DFT results

We ran r2SCAN on a two-dimensional (2D) nanosheet of ScInSb$_{6}$Se$_{8}$Te$_{4}$ (remark: doubtful) and found that its E$_{vac}$ − E$_{CBM}$ is 5.10 eV.
We ran WC on Mg$_{8}$LaSb$_{6}$ (#148) (remark: doubtful: it includes the strain energy of another functional's geometry) and found that its E$_{form}$ is -0.48 eV atom⁻¹.
When Bi substituting for Ta in Ta2VO6 (P42/mnm) (1 in 8) is calculated with r2SCAN0 (remark: not the ground state; doubtful), the calculated max. energy gap near E$_{F}$ is 2.211 eV and the calculated E$_{gap}$ (HOMO-LUMO) is 2.211 eV.
When MoPt$_{2}$ (#71) is calculated with PBEsol+DMFT, the max. long-lived d moment (PM state) is 0.134 μ_B, the largest instantaneous d-shell moment m$_{inst}$ is 1.786 μ_B and the quasiparticle mass renormalization is 1.077.